CsAgZnTe2 (Cmme) was studied in Boltzmann equation in r²SCAN+rVV10, where its mean relative phonon linewidth at room temperature (dispersion-corrected r2SCAN) equals 14.9 %.